Simulation summary

When Hf₀.₅Zr₀.₅O₂ + 12.5 at.% Gd (cation basis), orthorhombic Pbca, antipolar, with 3.12% of O sites empty to balance the dopant charge (lattice-matched to the polar phase's (001) plane under +2% biaxial strain, own minimum-energy orientation, cation disorder from a single Hf₁₄Zr₁₄Gd₄O₆₂ SQS) is calculated with r²SCAN+rVV10, the effective coordination number of Gd is 6.7, the mean interatomic distance from Gd to its bonded neighbors is 2.329 Å, the effective coordination number of Hf is 6.6, the mean interatomic distance from Hf to its bonded neighbors is 2.136 Å, the effective coordination number of Zr is 6.5 and the mean interatomic distance from Zr to its bonded neighbors is 2.153 Å.